First-principles data

An O atom (neighbours In at 2.09 Å (which has 5 O), In at 2.12 Å (5 O), In at 2.15 Å (4 O); 2.46 Å from the defect) at an O vacancy (charge 0; the missing O was bonded to 3 In; nearest metals In at 1.7 Å, In at 1.9 Å, In at 2.0 Å, Zn at 3.1 Å and Zn at 3.4 Å) in low-density a-InGaZnO₄ (ρ = 4.75 g/cm³) (broadened by 1 eV, energy scale aligned to the experimental peak of ZnO) was studied in LAK with a full core hole on r2SCAN geometries (remark: not checked against measurements; a learned potential made the glass), where its O K-edge absorption cross section at the 1st of 4 peaks equals 0.84 Mb, its O K-edge XAS peak cross-section (peak 2 of 4) equals 0.68 Mb, its O K-edge absorption cross section at the 3rd of 4 peaks equals 0.59 Mb and its maximum cross-section of the 4th of 4 peaks in the O K-edge absorption spectrum equals 0.56 Mb.